crystal	symmetry	method	compression modulus [GPa]
NbWOs6	P-3m1	PET-OMat-S (machine-learned potential)	317
TaS	P6₃/mmc	PET-OMat-S (machine-learned potential)	198